DFT results

When BaRh in R$\bar{3}$m is calculated with r²SCAN+rVV10, the μ$_{0M}$ is 0.12 T and the P(E$_{F}$) is -59 %.
When CmTa$_{2}$O$_{7}$ in C2/m is calculated with r2SCAN, the ΔE$_{f}$ with SOC is -3.065 eV per atom and the DOS(E$_{F}$) (with SOC) is 0.18 per eV per atom.
When BaNiF$_{4}$ in Cmc2$_{1}$ is calculated with r²SCAN+U, the bulk modulus is 63 GPa.
When Sr$_{2}$TiRuO$_{6}$ in P4/mmm is calculated with r2SCAN, the average Bader charge of Sr is 1.64 e, the average Bader charge of Ti is 2.32 e, the average Bader charge of Ru is 1.88 e and the average Bader charge of O is -1.25 e.